DFT results

r2SCAN+rVV10 run on Pnma CaSnO3(010) on F-43m InP(110) finished: work of interfacial separation = 1.12 J/m^2, shortest interatomic distance across the interface = 1.63 Å, interface dipole barrier = -0.201 eV
r2SCAN+rVV10 run on La2SiO5(−101) (X1 oxyorthosilicate structure)/Ag(111) interface finished: interfacial separation = 2.16 Å
r2SCAN+rVV10 with HSE06 band edges run on Cmcm NbB(010)/I4/mmm Ba2ZrO4(001), fit 2 (remark: this method failed a lab check: a barrier's change between two metals on one substrate) finished: n-type Schottky barrier = 0.401 eV, p-type Schottky barrier = 4.21 eV
r2SCAN+rVV10 run on P63/mmc Be(0001) on Pm-3m BaZrO3(100), fit 4 finished: shortest interatomic distance across the interface = 1.54 Å, interface dipole barrier = 1.27 eV